Calculated properties

RbTlIn₂Br₄ (rubidium thallium indium bromide) (P2/m, #10) by r2SCAN+rVV10 shifted to the HSE06 gap → refractive index at long wavelengths 2.13, electronic permittivity 4.52, refractive index at 589 nm 2.28, birefringence at long wavelengths 0.004, birefringence at 589 nm 0.006, onset of direct absorption at 1 per μm 2.57 eV
Pd₃PtCu₆ intermetallic (P2₁/m, #11) by r2SCAN meta-GGA → mean Bader basin volume (Pd) 15.5 Å³, mean Bader basin volume (Pt) 17.4 Å³, mean Bader basin volume (Cu) 10.9 Å³
Y₅Te₅S₂ (C2/m, #12) by r2SCAN+rVV10 → reflectance (450 nm) 33 %, reflectance (550 nm) 27 %, reflectance (633 nm) 24 %, reflectance (650 nm) 24 %
Ba2CaTeO6 (Fm-3m) by r2SCAN meta-GGA → gap slope with pressure 75.3 meV/GPa, calculated gap slope with log volume -8.86 eV, calculated least direct gap slope with log volume -8.86 eV, hydrostatic bulk modulus 118 GPa